{"compound": "hexagonal CTa", "space_group": "P6_3mc, hexagonal", "system": "neutral C_i center, supercell of 32 atoms", "method": "DFT-PBEsol", "density of states within about 0.4 eV of the Fermi energy [states/eV per atom]": 0.343}
{"compound": "monoclinic ordered PdGe0.25Si0.75", "space_group": "Pm, monoclinic", "system": "Sb_Si center (site 2 of 3), doped with 16.7% antimony, biaxially strained by -3% in the ordered crystal's own (010) plane", "method": "LAK", "density of states within about 0.4 eV of the Fermi energy [states/eV per atom]": 0.282}
{"compound": "Ba2BiSb2", "space_group": "C2/m", "system": "neutral Ba vacancy, 25-atom cell", "method": "DFT-PBEsol", "density of states within about 0.4 eV of the Fermi energy [states/eV per atom]": 0.463}
{"compound": "triclinic BiP12Pb", "space_group": "P-1, triclinic", "method": "DFT-PBEsol", "density of states within about 0.4 eV of the Fermi energy [states/eV per atom]": 0.374}
{"compound": "cubic Ag3K", "space_group": "Pm-3m, cubic", "method": "RPBE", "density of states within about 0.4 eV of the Fermi energy [states/eV per atom]": 0.380}
{"compound": "tetragonal FeIn2S4", "space_group": "I4_1/amd, tetragonal", "method": "DFT-PBEsol", "density of states within about 0.4 eV of the Fermi energy [states/eV per atom]": 0.380, "spin polarization near EF [%]": -91.30, "maximum spin magnetic moment on a single atom [μ_B]": 3.054}
{"compound": "rhombohedral ordered PbGe0.5Sn0.5", "space_group": "R3m, rhombohedral", "system": "Sb_Ge center, with 14.3% antimony", "method": "DFT (LDA)", "density of states within about 0.4 eV of the Fermi energy [states/eV per atom]": 0.237}
{"compound": "monoclinic NbSi4W", "space_group": "P2_1/m, monoclinic", "method": "LDA (VWN)", "density of states within about 0.4 eV of the Fermi energy [states/eV per atom]": 0.260}
{"compound": "tetragonal C2Y", "space_group": "I4/mmm, tetragonal", "system": "neutral Va_Y center, supercell of 24 atoms", "method": "rSCAN", "density of states within about 0.4 eV of the Fermi energy [states/eV per atom]": 0.207}
{"compound": "cubic Laves phase Au2Na", "system": "neutral Na_Au center, supercell of 24 atoms", "method": "DFT-r2SCAN", "density of states within about 0.4 eV of the Fermi energy [states/eV per atom]": 0.248}
{"compound": "hexagonal Ag5Ba", "space_group": "P6/mmm, hexagonal", "system": "Zn_Ag center (6-fold site), 6.67% Zn-doped, under -0.8% (0001) epitaxial strain", "method": "DFT-PBEsol", "density of states within about 0.4 eV of the Fermi energy [states/eV per atom]": 0.439}
{"compound": "Pt", "space_group": "Fm-3m", "system": "Zn substituting for Pt, 1 in 27", "method": "DFT (LDA)", "density of states within about 0.4 eV of the Fermi energy [states/eV per atom]": 1.365}
{"compound": "potarite (HgPd)", "method": "DFT-r2SCAN", "density of states within about 0.4 eV of the Fermi energy [states/eV per atom]": 0.287}
{"compound": "cubic GeLi2Zn", "space_group": "F-43m, cubic", "system": "In_Zn center, substitution level 1/8", "method": "rev-vdW-DF2", "remark": "doubtful", "density of states within about 0.4 eV of the Fermi energy [states/eV per atom]": 0.159}
{"compound": "orthorhombic HfNTi", "space_group": "Cmmm, orthorhombic", "system": "neutral Va_Ti center, supercell of 24 atoms", "method": "DFT-PBEsol", "density of states within about 0.4 eV of the Fermi energy [states/eV per atom]": 0.563}
{"compound": "monoclinic ordered InGa0.5Al0.5AsN", "space_group": "Pm, monoclinic", "method": "DFT-PBE", "density of states within about 0.4 eV of the Fermi energy [states/eV per atom]": 0.093, "excess enthalpy over a mechanical mixture of Pm In2GaAlN4 and Pm In2GaAlAs4 [meV/atom]": 146.4}